Relaxed structures from a DFT study of Zn on Hf's site near the interface of amorphous HfO2 on amorphous InGa3Zn2O8

They can include metastable forms and reference structures, such as a clean host or a free molecule. Learned potentials proposed many of the starting structures, and made any amorphous part.

A periodic cell (Ga60Hf79In20O320Zn41, charge +1, net moment 1 μB), relaxed in HSE06:
520
Lattice="11 11 0 -11 11 0 0 0 25.96" pbc="T T T"
O -4.772 8.428 0.023
Ga 0.801 4.838 0.189
Ga 0.85 15.862 0.192
O 0.614 1.341 0.396
O 0.624 12.345 0.388
O 4.43 5.842 0.622
Ga -9.216 9.351 0.574
Ga 1.794 9.361 0.551
O -6.729 10.991 0.683
O 4.3 11.015 0.651
O 4.475 16.754 0.731
O 0.548 19.011 0.791
O -0.745 5.843 0.939
O 0.452 8.113 0.863
O -7.576 8.459 0.927
O 3.452 8.494 0.857
Zn 4.75 12.92 0.993
O -0.769 16.84 0.962
In -1.275 2.444 1.104
Zn -6.204 12.885 1.052
In -1.252 13.415 1.111
O -3.279 9.941 1.315
O 7.664 10.003 1.285
O 1.811 5.508 1.644
O -3.839 5.854 1.698
Zn -3.698 11.806 1.717
Zn 7.256 11.883 1.692
O 1.805 16.498 1.682
Zn 7.052 7.946 1.795
Zn -3.946 7.966 1.781
In -1.207 9.781 1.829
In 9.732 9.848 1.839
O -3.867 16.781 1.778
O -10.02 10.356 1.941
O 1.06 10.375 1.952
Ga -6.526 9.747 2.096
Ga 4.497 9.788 2.076
Ga -9.612 12.29 2.145
Ga 1.406 12.283 2.139
O 6.212 13.643 2.131
Zn 5.68 15.598 2.083
O -7.858 13.027 2.189
O 3.15 13.026 2.189
O -4.701 13.476 2.233
Ga 0.526 6.777 2.265
O -2.008 7.759 2.349
Ga 0.491 17.765 2.267
O -1.998 18.822 2.305
O 0.575 3.035 2.385
In 3.502 6.754 2.367
O 0.591 14.007 2.404
O -2.096 3.747 2.549
Ga -2.119 5.636 2.528
O -1.641 11.839 2.503
O 9.314 11.881 2.482
Ga -2.102 16.586 2.522
In 3.436 17.76 2.473
O -2.08 14.7 2.572
Zn -5.041 15.391 2.629
Zn 2.604 3.846 2.682
Zn 2.601 14.835 2.713
O 5.214 8.084 2.839
O -5.804 8.052 2.874
O -5.258 10.973 2.997
O 5.765 11.073 2.983
O 1.774 7.845 3.099
O 1.684 18.848 3.15
O 4.218 4.919 3.345
O -7.71 10.157 3.45
O 4.203 15.903 3.375
O -0.406 5.816 3.545
O 3.361 10.165 3.474
O -0.414 16.776 3.548
Zn 7.544 13.901 3.609
Ga 1.546 9.635 3.721
Ga -9.533 9.651 3.731
Zn -6.968 11.971 3.698
Zn 4.051 12.015 3.709
Zn -3.226 13.672 3.739
Ga 0.143 4.081 3.879
Ga 0.143 15.049 3.888
O -0.694 9.6 3.962
O -0.725 20.658 3.979
O 1.191 11.734 4.09
O -9.845 11.762 4.073
O -2.816 6.032 4.303
O -2.806 17.092 4.258
O 1.886 4.286 4.542
In -1.944 7.929 4.499
Ga -4.264 10.609 4.462
Ga 6.735 10.66 4.466
In -0.878 11.722 4.524
In 10.076 11.81 4.516
In -1.967 18.986 4.477
O 1.872 15.255 4.582
Ga -5.559 7.854 4.715
Ga 5.413 7.888 4.703
O -3.899 8.853 4.688
O 7.074 8.893 4.654
O -4.478 14.701 4.813
O 3.482 6.916 4.883
O -2.974 11.951 4.935
O 3.448 17.883 4.883
O -0.756 2.975 5.038
O 8.021 11.956 4.955
O -0.792 13.937 5.026
Ga 3.436 5.079 5.137
O 6.6 14.562 5.095
Ga 3.436 16.04 5.171
O -7.302 12.942 5.26
O 3.692 12.949 5.291
Ga -3.774 16.227 5.501
Ga -3.783 5.183 5.565
O 1.619 9.28 5.574
O 1.602 20.303 5.584
O -5.114 6.417 5.721
O 5.913 6.461 5.706
O -5.118 11.202 5.971
O 5.87 11.227 5.986
In 1.928 12.208 6.03
In -9.089 12.252 6.014
Ga 2.777 8.024 6.147
Zn -5.905 13.934 6.071
Ga 2.746 19.021 6.12
Zn 5.071 13.9 6.181
O -6.435 8.68 6.327
O 4.582 8.689 6.346
O -1.259 18.896 6.425
O -1.26 7.884 6.453
O -0.19 0.333 6.558
O -0.18 11.281 6.557
Zn 0.045 9.275 6.713
Zn 0.009 20.325 6.689
Ga -0.541 3.4 6.81
O 4.093 4.529 6.784
Ga -3.558 12.041 6.782
Ga 7.447 12.082 6.773
Ga -0.532 14.378 6.792
O 4.064 15.519 6.84
Ga -6.266 10.36 7.105
Ga 4.756 10.363 7.129
O -3.014 16.161 7.183
O 1.071 2.648 7.309
O -0.456 5.146 7.296
O -3.052 5.181 7.28
O 1.053 13.593 7.315
O -0.439 16.121 7.286
Zn -5.339 7.223 7.415
Zn 5.688 7.226 7.421
O -7.968 11.008 7.379
O 3.038 10.976 7.404
O -1.888 13.292 7.548
O -4.654 13.356 7.463
O -1.898 2.327 7.58
Ga -1.872 6.605 7.624
O 6.331 13.314 7.576
Ga -1.864 17.608 7.589
O 2.052 7.442 7.725
O 2.051 18.426 7.708
O -2.669 10.729 7.777
O 8.317 10.748 7.789
O -3.591 7.641 8.219
O 7.44 7.624 8.211
Ga -1.064 11.627 8.192
Ga 9.916 11.646 8.199
Zn 0.927 5.903 8.283
Zn 0.935 16.89 8.275
O -5.203 10.419 8.584
O 5.801 10.371 8.619
In -3.271 14.604 8.602
In -3.3 3.602 8.681
Ga 4.242 4.667 8.716
O 0.427 9.792 8.679
O 0.419 20.82 8.661
Ga -3.546 9.402 8.847
Ga 4.206 15.664 8.775
O 4.555 6.638 8.875
O -6.45 6.655 8.887
Ga 7.473 9.384 8.856
Ga 2.222 10.314 8.926
Ga -8.79 10.356 8.9
Zn 1.791 2.669 9.025
Zn 1.793 13.628 9.018
Zn -5.535 12.572 9.126
O -7.206 13.887 9.129
O -0.796 6.9 9.219
Zn 5.487 12.539 9.184
O 3.779 13.867 9.155
O -0.787 17.895 9.184
Ga 2.86 18.397 9.441
Ga 2.87 7.372 9.468
O -4.944 15.633 9.463
O 2.364 5.464 9.586
O -7.529 9.189 9.564
O 3.481 9.159 9.607
O 6.015 15.63 9.565
O 2.382 16.461 9.594
Ga -0.259 8.682 10.036
O -9.022 11.797 9.975
O 1.977 11.76 9.99
O -1.067 11.978 10.02
O 9.907 11.982 10.028
O -3.779 13.005 9.972
Ga -0.26 19.692 10.003
O -2.043 9.323 10.127
O 8.967 9.296 10.128
O 7.192 13.056 10.097
In -4.682 6.636 10.191
In 6.311 6.597 10.233
O -2.089 15.147 10.351
O -2.134 4.168 10.453
O -4.579 8.832 10.456
O 6.453 8.804 10.479
O 1.36 7.822 10.627
Ga -1.438 16.86 10.639
O 1.35 18.838 10.59
O 1.067 3.17 10.73
Ga -1.446 5.875 10.684
Ga -6.123 9.909 10.656
Ga 4.903 9.877 10.673
O -6.144 11.731 10.743
O 1.125 14.133 10.747
O 4.851 11.701 10.767
Ga -2.684 11.907 10.967
Ga 8.324 11.941 11.02
Zn 0.499 11.433 11.14
Zn -10.502 11.468 11.126
O -2.86 6.864 11.162
In -7.648 13.01 11.216
In 3.34 12.985 11.21
O -2.845 17.835 11.171
Ga 1.818 4.804 11.38
Zn -3.758 14.429 11.413
Ga 1.848 15.789 11.39
Zn 7.234 14.489 11.556
O 3.492 4.023 11.683
O -0.027 5.361 11.708
Ga -3.059 8.813 11.663
Ga 7.967 8.787 11.683
O 3.546 15.014 11.683
O -0.019 16.32 11.662
O 4.997 6.71 11.833
O -5.931 6.686 11.857
O 0.113 9.591 11.861
O 0.114 20.617 11.854
In -0.727 3.174 12.044
In -0.726 14.129 11.967
O -3.337 10.688 12.169
O 7.76 10.671 12.217
O -6.473 9.401 12.368
O 4.613 9.432 12.41
O -2.621 13.096 12.429
Ga 4.686 5.072 12.536
Ga 1.18 8.027 12.524
O 8.341 13.113 12.511
Ga 4.717 16.072 12.524
Ga 1.14 19.05 12.479
O -4.751 15.2 12.705
O -0.05 1.296 12.8
O 0.01 12.292 12.823
O 2.116 17.34 12.814
O 2.114 6.302 12.857
O -8.206 11.955 12.911
O 2.844 11.967 12.951
O 6.242 15.169 12.97
Zn 5.685 8.026 13.189
Zn -5.317 8.073 13.168
O 1.238 3.704 13.332
O -3.411 8.25 13.349
O 1.319 14.754 13.301
O 7.603 8.225 13.381
O -0.406 18.405 13.37
O -0.375 7.427 13.456
Zn -0.592 10.393 13.472
Zn 10.371 10.435 13.455
Zn -7.561 10.23 13.603
Zn 3.483 10.216 13.633
O -1.313 4.242 13.817
O -1.252 15.163 13.773
Hf 0.253 16.524 13.828
Hf 0.273 5.525 13.89
Hf -3.601 11.808 14.048
Hf 1.522 1.92 14.097
O 2.182 8.596 14.071
Hf 7.428 11.829 14.081
Hf 1.564 12.985 14.068
O 2.098 19.633 14.058
O 4.39 5.243 14.364
O 4.301 16.253 14.374
Zn -2.065 7.5 14.502
Zn -2.096 18.38 14.482
Zn -5.045 14.973 14.624
Hf 3.256 6.825 14.73
O -2.076 10.666 14.691
O -5.245 13.03 14.658
O 5.733 13.069 14.678
Hf 3.172 17.93 14.698
O 8.933 10.686 14.753
O -6.082 7.938 14.951
O 4.943 7.982 14.993
O -10.428 10.871 15.047
Hf 5.773 15.055 15.03
O 0.519 10.717 15.098
O -4.869 10.605 15.258
O 6.118 10.672 15.258
O -2.513 13.081 15.299
O 8.45 13.146 15.343
O 1.641 16.688 15.341
O 1.685 5.644 15.397
O -7.665 10.561 15.519
O 3.347 10.601 15.539
O -8.059 13.36 15.534
O 3.006 13.478 15.499
O -3.65 16.01 15.488
O -3.644 5.069 15.624
O -0.966 16.945 15.565
O 0.296 2.29 15.711
O -0.878 5.937 15.656
O 0.397 13.163 15.733
Hf -1.892 15.005 15.723
Hf -1.826 4.088 15.822
Hf -6.358 12.012 16.01
O -3.017 7.899 16.134
Hf 1.65 9.422 16.137
Hf -9.41 9.488 16.128
Hf -1.057 11.797 16.081
Hf 9.934 11.883 16.109
Hf 4.57 12.078 16.077
O -3.123 18.756 16.212
Hf -4.825 8.821 16.405
Hf 6.106 8.976 16.426
O 2.762 7.628 16.646
O 2.695 18.684 16.589
O 0.041 8.113 16.75
O -0.023 19.115 16.651
O 5.41 14.922 17.021
O -0.065 15.12 17.016
Hf 0.636 17.189 17.029
Hf 1.782 2.966 17.149
O -0.038 4.109 17.124
Hf 0.71 6.195 17.098
Hf 1.781 13.988 17.141
O -5.959 15.089 17.258
Hf -3.792 17.056 17.271
O -5.514 7.146 17.518
O -0.968 10.394 17.536
O 10.231 10.413 17.477
O 5.526 7.189 17.553
O -5.06 12.175 17.584
O 5.876 12.185 17.611
O -2.519 15.448 17.636
O -2.555 4.251 17.732
Hf -1.836 8.466 17.742
Hf -1.786 19.601 17.723
Hf -4.148 5.587 17.814
O 7.535 9.789 17.796
O -1.506 12.884 17.845
O -1.512 1.802 17.91
O -3.512 9.637 17.892
O -8.821 10.049 17.9
O 2.142 10.134 17.874
O -7.534 12.834 17.909
O 3.445 12.905 17.89
O 2.192 4.789 18.044
O -6.024 9.644 17.973
O 4.961 9.645 17.986
O 2.13 15.838 17.988
O -5.116 15.512 18.172
Hf -7.326 8.06 18.422
O 1.027 1.703 18.516
Hf 3.73 7.983 18.483
O 0.988 12.777 18.561
O -2.659 17.964 18.649
O -2.763 6.824 18.679
Hf 5.234 13.83 18.799
Hf -0.971 3.618 18.931
O -0.24 5.75 18.94
Hf -5.833 13.573 18.899
Hf -1.007 14.696 18.86
O -0.265 16.8 18.887
O 1.699 7.47 19.016
O 1.652 18.534 19.004
Hf -4.575 10.811 19.184
Hf 6.391 10.948 19.218
Hf -0.933 11.488 19.234
Hf 10.083 11.388 19.267
Hf -8.348 11.452 19.311
Hf 2.622 11.509 19.307
O 6.098 15.71 19.443
O -0.841 19.579 19.51
O -0.863 8.386 19.552
O 3.82 17.423 19.641
O 3.881 6.344 19.759
O -4.081 13.112 19.821
O 6.872 13.068 19.791
Hf 1.738 5.58 19.933
Hf 1.748 16.639 19.891
O -6.374 11.888 19.987
O 4.578 11.933 19.98
O -7.761 9.413 20.115
O 3.244 9.387 20.082
O -2.632 10.784 20.091
O 0.744 10.767 20.149
O 8.34 10.792 20.102
O -2.264 15.568 20.182
O 0.718 3.852 20.311
O -2.145 4.503 20.312
O -10.187 10.839 20.252
O 0.646 14.944 20.303
O 4.156 14.459 20.428
Hf -1.55 17.502 20.431
O -1.097 2.033 20.454
Hf -1.558 6.498 20.455
Hf 0.954 8.759 20.506
O -1.213 13.136 20.475
O -6.517 14.544 20.524
Hf 0.984 19.789 20.529
O -4.866 9.741 20.916
O 6.128 9.772 20.953
O -8.549 12.715 21.083
O 2.288 12.655 21.123
Hf 4.689 16.34 21.191
O 0.379 6.792 21.284
O -2.954 7.694 21.33
Hf -3.371 14.238 21.324
Hf 7.495 14.301 21.262
O 0.374 17.834 21.253
O -2.947 18.694 21.291
Hf 0.592 2.228 21.515
Hf 4.563 5.393 21.484
Hf 0.496 13.362 21.552
O 2.608 16.616 21.726
O 2.522 5.512 21.804
Hf -2.888 9.636 21.805
Hf 8.102 9.635 21.805
O -4.413 15.955 21.792
Hf -6.639 9.067 21.891
Hf 4.335 9.107 21.863
O -0.734 9.471 21.946
O -0.747 20.496 21.924
O -4.418 4.949 21.993
O -5.753 7.205 22.005
Hf 4.137 13.039 21.994
O 5.257 7.238 22.09
O 2.259 8.431 22.144
Hf -6.78 13.035 22.106
O 2.265 19.45 22.177
O -1.902 16.672 22.421
O -1.908 5.743 22.528
O 4.162 11.006 22.513
O 6.151 13.184 22.5
O -6.745 10.995 22.556
O -4.771 13.188 22.556
O -2.373 2.806 22.877
O 4.18 15.002 22.895
Hf -3.753 17.666 22.925
Hf -3.8 6.714 22.964
O -2.32 13.846 23.002
O -6.82 14.972 23.018
O 0.449 3.417 23.11
Hf 1.562 6.789 23.102
O 0.436 14.524 23.148
Hf 1.597 17.77 23.08
O 0.459 0.901 23.226
O 0.388 11.97 23.236
O 7.255 8.668 23.499
O -3.879 8.758 23.451
O -2.34 10.754 23.486
O 8.661 10.753 23.497
Hf -0.347 10.17 23.749
Hf -0.357 21.143 23.744
Hf -1.348 4.314 23.8
Hf -1.403 15.438 23.947
O 0.316 8.219 24.002
O -6.755 8.936 24.027
O 4.263 8.992 23.998
O -7.848 12.704 24.04
O 3.127 12.746 24.019
O 0.264 19.195 23.955
O 3.106 6.382 24.329
O 5.805 5.949 24.424
Hf 7.064 13.232 24.387
O 3.071 17.376 24.4
O 0.258 5.784 24.507
O -5.244 5.986 24.47
Hf -3.904 13.209 24.47
O 0.286 16.808 24.536
Hf -7.085 10.857 24.602
Hf 3.894 10.905 24.564
Hf 1.249 2.166 24.678
O -4.928 11.322 24.733
O 6.067 11.322 24.658
Hf 1.23 13.208 24.67
O -2.504 17.453 24.706
O -2.621 6.765 24.776
Hf 4.109 15.502 24.783
Hf 4.103 4.507 24.934
O -2.998 3.99 24.971
O -9.088 10.294 24.982
O 1.904 10.313 24.96
Hf -3.51 9.942 25.142
Hf 7.477 9.962 25.142
O -3.009 14.923 25.127
Hf 4.64 7.487 25.284
Hf -0.848 7.361 25.405
Hf -6.402 7.464 25.374
O 5.394 14.025 25.392
Hf -0.848 18.369 25.419
O -0.369 3.48 25.507
O 2.28 3.818 25.494
O -1.405 9.438 25.5
O -5.606 14.011 25.466
O 2.305 14.84 25.473
O -1.417 20.413 25.522
O -0.35 14.509 25.551
Zn -3.792 5.52 25.791
O -2.764 12.281 25.899
O 8.187 12.357 25.879
Zn -3.887 16.464 25.865
O 6.314 8.352 25.953
